DFT results

* Al3Sc (scandium trialuminide) (Pm-3m), freestanding (110) thin film (t = 1.3 nm), thickness 9 atomic layers, two Al-terminated surfaces, plus an ordered top-side H adlayer, areal density 4.2 at./nm²: RPBE on rescaled r2SCAN geometries (remark: not checked against measurements) energy of adsorption per hydrogen atom from 1/2 H2, negative when bound, neglecting zero-point vibrations -0.09 eV